r²SCAN gives Ca₂ZrTeO₆ (#4) a V/N of 14 Å³ per atom.